Simulation summary

Calculations on AgCuHgSnS$_{4}$ (I-4) (ε$_{biax}$ = +1.5% in the (100) plane, all other strains zero) with MACE-MPA-0 (machine-learned potential) yield an energy relative to the unstrained structure of 3.546 meV/atom and an average in-plane stress (σ$_{xx}$ + σ$_{yy}$)/2 (tensile > 0) of 1.553 GPa.
With SevenNet-0 (machine-learned potential), we obtain for AlLiSe₂O₈ (C2/m) (remark: without LO-TO splitting) a highest phonon wavenumber at q = 0 (without LO–TO splitting) of 926 cm⁻¹.
With r2SCAN, we obtain for ordered AlP$_{0.6}$As$_{0.4}$ (R3m) (biaxial ε$_{∥}$ = -2.4%, (0001) plane) an energy relative to the unstrained structure of 15.42 meV/atom and an average in-plane stress (σ$_{xx}$ + σ$_{yy}$)/2 (tensile > 0) of -4.948 GPa.
Calculations on KLuO$_{2}$ (P6$_{3}$/mmc) (shear strain of +6.75% between the [1-100] and [11-20] directions) with PBEsol yield an energy relative to the unstrained structure of 16.55 meV/atom and a shear stress of 5.234 GPa.